Simulation summary

We ran r²SCAN on HSE06 geometries on B on C's site next to S on C's site in 4H-SiC (P63mc) (4H polytype, charge 0, spin 1/2, on the hexagonal site of C and the quasi-cubic site of C, about C1 symmetry, nucleus: Si with 3 C at 1.84 Å and 1 S at 2.28 Å, with the most spin) (remark: probably depends on the cell's size) and found that its spin-up minus spin-down electron count in the atom's Voronoi cell is 0.225 electrons.

When a La–Nb defect pair (La_Hf–Nb_Hf) in baddeleyite-type HfO2 (charge +1, spin 1/2, about C1 symmetry, nucleus: Hf with 7 O at 2.02 to 2.22 Å, 2.22 Å from the atom with the most spin) is calculated with HSE06 hybrid DFT, the spin-up minus spin-down electron count in the atom's Voronoi cell is -0.005 electrons and the d contribution to the site's PAW-sphere spin magnetisation is -0.004 electrons.